Calculated properties

| Formula | Symmetry | Case | Theory | Remark | γ_surf [J/m^2] | experimental value |
|---|---|---|---|---|---|---|
| wurtzite AlP | P6_3mc, no. 186 | (10-10)-oriented surface, 6.7 Å film | GGA-PBEsol | - | 0.8 | - |
| LuThAl6 | P-6m2, no. 187 | (11-20)-oriented surface, 9.4 Å film | MACE-MPA-0 (machine-learned potential) | - | 1.1 | - |
| TiSi | Fm-3m, no. 225 | (1 1 0)-oriented surface, 5.4 Å film | GGA-PBEsol | doubtful: it includes the strain energy of another functional's geometry | 2.2 | - |
| WN | P6_3/mmc, no. 194 | (10-10)-oriented surface, 7.3 Å film | GGA-PBE | doubtful: it includes the strain energy of another functional's geometry | 2.0 | - |
| CdSnP2 | R3m, no. 160 | (11-20)-oriented surface, 6.2 Å film | GGA-PBEsol | - | 0.6 | - |
| Na2Bi2S3Te | Cm, no. 8 | (0 1 0)-oriented surface, 4.2 Å film | PET-MAD-S 1.6 (machine-learned potential) | - | 0.3 | - |
| MoSiC2 | P3m1, no. 156 | (11-20)-oriented surface, 7.7 Å film | GGA-PBEsol | - | 2.2 | - |
| tetragonal BaFe2As2 | I4/mmm, no. 139 | (1 0 1)-oriented surface, 7.6 Å film | GGA-PBEsol | doubtful: it includes the strain energy of another functional's geometry | 1.1 | - |
| rock salt MgSe | Fm-3m, no. 225 | (1 1 0)-oriented surface, 7.8 Å film | PET-MAD-S 1.6 (machine-learned potential) | - | 0.8 | - |
| Ga5P2As2Sb | Cm, no. 8 | (0 1 0)-oriented surface, 6.0 Å film | PET-MAD-S 1.6 (machine-learned potential) | - | 0.7 | - |
| CsCl-type LuAu | - | (1 1 0)-oriented surface, 7.4 Å film | r²SCAN | - | 1.2 | - |
| HfZrO4 | I4_1/a, no. 88 | (1 1 0)-oriented surface, 3.6 Å film | TPSS | doubtful: it includes the strain energy of another functional's geometry | 0.9 | - |
| In2O3 | C2/m, no. 12 | (1 0 0)-oriented surface, 6.4 Å film | LDA | doubtful: it includes the strain energy of another functional's geometry | 0.9 | - |
| IrPd3 | P-3m1, no. 164 | (10-10)-oriented surface, 4.7 Å film | PET-OMat-S (machine-learned potential) | - | 1.5 | - |
| chalcopyrite CuGaSe2 | I-42d | (110) surface, 3.9 Å film | PW91 | doubtful: it includes the strain energy of another functional's geometry | 0.3 | - |
| VMoAs2 | P-3m1, no. 164 | (10-10)-oriented surface, 8.6 Å film | PET-OMat-S (machine-learned potential) | - | 1.1 | - |
| Ga2AlP3 | P3m1, no. 156 | (11-20)-oriented surface, 5.8 Å film | PET-MAD-S 1.6 (machine-learned potential) | - | 1.0 | - |
| Pt2Mo-type VNi2 | - | (1 0 0)-oriented surface, 5.0 Å film | LDA | doubtful: it includes the strain energy of another functional's geometry | 3.3 | - |
| monoclinic Li2CO3 | - | (0 0 1)-oriented surface, 8.7 Å film | GGA-PBE | - | 0.2 | - |
| Th2CeO6 | Immm, no. 71 | (0 0 1)-oriented surface, 5.8 Å film | r2SCAN+D4 | - | 1.6 | - |
| Zn2Al5 | C2/m, no. 12 | (0 0 1)-oriented surface, 8.3 Å film | MACE-MPA-0 (machine-learned potential) | - | 0.9 | - |
| CdSe | Fm-3m | (001) surface, 11.5 Å film | PW91 | doubtful: it includes the strain energy of another functional's geometry | 0.2 | - |
| cassiterite (SnO2) | - | (1 0 0)-oriented surface, 11.9 Å film | CHGNet 0.3.0 (machine-learned potential) | - | 0.9 | - |
| Nb2CN | P-3m1, no. 164 | (11-20)-oriented surface, 10.5 Å film | PET-MAD-S 1.6 (machine-learned potential) | - | 3.1 | - |
| Sc2PtZn | Fm-3m, no. 225 | (1 1 0)-oriented surface, 9.3 Å film | GGA-PBEsol | - | 1.4 | - |
| Pd | Fm-3m, no. 225 | (0 0 1)-oriented surface, 15.5 Å film | BLYP | doubtful: it includes the strain energy of another functional's geometry | 0.9 | Pd (fcc, Fm-3m): mean surface energy 2.1 J/m² |
| SnSiO4 | Cmmm, no. 65 | (0 1 0)-oriented surface, 9.7 Å film | GGA-PBEsol | - | 1.3 | - |
| Cu2Al3 | P-3m1, no. 164 | (0001)-oriented surface, 10.1 Å film | PET-OMAD-S (machine-learned potential) | - | 1.2 | - |
| L12 Fe3Ge | - | (1 1 1)-oriented surface, 4.2 Å film | PET-OMat-S (machine-learned potential) | - | 1.6 | - |
| CoNiCu | Imm2, no. 44 | (1 0 0)-oriented surface, 6.1 Å film | EAM (force field) | - | 2.0 | - |
| zinc blende InSb | F-43m, no. 216 | (1 1 0)-oriented surface, 7.0 Å film | GGA-PBEsol | doubtful: it includes the strain energy of another functional's geometry | 0.5 | - |
| orthorhombic tridymite (SiO2) | C222_1, no. 20 | (1 1 0)-oriented surface, 13.2 Å film | PBE+D3 | doubtful: it includes the strain energy of another functional's geometry | 1.9 | SiO2 (amorphous): mean surface energy 0.259 J/m² (296 K, surface in air, HF solution calorimetry) |